Simulation summary

When intermetallic MgHfNi4 (F-43m, cubic) (under biaxial strain of -2.4% in the (001) plane) is calculated with PBEsol, the electronic density of states near the Fermi level (within about 0.2 eV) is 0.664 states/eV per atom, the strain-induced change in total energy is 12.73 meV atom⁻¹ and the mean biaxial stress (tension positive) is -6.621 GPa.
When PbSiCSn (Pmm2, orthorhombic) (fixed GeSiCSn cell) is calculated with r²SCAN, the electronic density of states near the Fermi level (within about 0.2 eV) is 0.194 states/eV per atom.